HSE06 gives NdGdCu2O2S2 (P4mm) (remark: 4f levels left out) a computed least direct gap of 2.80 eV. r²SCAN predicts that GaZnCuSe$_{3}$ (Cm, no. 8) has an elastic constant (C11) of 124 GPa, an elastic constant (C12) of 35.8 GPa, an elastic constant (C13) of 43.3 GPa, an elastic constant (C22) of 114 GPa, an elastic constant (C23) of 50.9 GPa and an elastic constant (C33) of 109 GPa. r2SCAN+SOC predicts that Cd$_{3}$K$_{2}$Te$_{4}$ (Pnma, no. 62) has a valence spin splitting of 0.00 meV, a valence spin splitting coefficient α of 0.00 eV Å, a conduction spin splitting of 0.00 meV and a conduction spin splitting coefficient α of 0.00 eV Å. r²SCAN predicts that KCoMoS3 (P21/m) has an electron density of states mass of 3.8 m_e, an effective density of conduction states at 300 K of 1.9e+20 per cm³, a distance to the next conduction band of its spin of 0.18 eV, a hole mass of 2.3 m_e, a hole density of states mass of 2.4 m_e and an effective density of valence states at 300 K of 9.5e+19 per cm³. r²SCAN predicts that Rh$_{4}$Pt$_{3}$SrO$_{12}$ (Im$\bar{3}$, no. 204) has a magnetisation of 0.090 T and a spin polarisation at Fermi level of 8 %. r²SCAN predicts that Al$_{5}$Rh$_{4}$V (P4/mmm, no. 123) has a nearest neighbours (Rh–Al) of 2.58 Å and a nearest neighbours (V–Al) of 2.67 Å. r²SCAN predicts that InAuPt$_{2}$ (I4/mmm, no. 139) has a colour CIELAB (L*) of 79, a colour CIELAB (a*) of -2, a colour CIELAB (b*) of 6 and a colour CIELAB (C*) of 7. r2SCAN+rVV10 gives CoAt$_{2}$ (I$\bar{4}$2d, no. 122) a largest spin moment within a sphere of 2.38 μB, a mean spin splitting in the top 1 eV of filled states of 0.028 eV, a mean spin splitting in the bottom 1 eV of empty states of 0.012 eV and a best other order less best altermagnet of 12 meV per magnetic atom. r2SCAN+U gives Ni$_{2}$Fe$_{3}$WP$_{6}$O$_{24}$ (R3, no. 146) an energy above hull of 29 meV/atom and a density of 3.97 g/cm³. r2SCAN+rVV10 shifted to the HSE06 gap predicts that PmTlGeBr$_{6}$ (P312, no. 149) (remark: 4f levels left out) has an onset of direct absorption at 1 per μm of 4.19 eV, a computed onset above band gap of 0.33 eV, an onset of direct absorption at 10 per μm of 4.20 eV, a direct absorption at 589 nm of 0.00 per μm and an efficiency of an ideal solar cell 0.5 μm thick by direct absorption of 0.0 %. r²SCAN gives TbFe6Sn6 (Cmcm) a states at the Fermi level of 0.36 per eV per atom. r2SCAN+rVV10 gives La$_{2}$BaS$_{4}$ (Pnma, no. 62) a gap slope with pressure of -39.7 meV/GPa, a computed gap slope with log volume of 2.13 eV, a computed least direct gap slope with log volume of 2.13 eV and a hydrostatic bulk modulus of 53.6 GPa.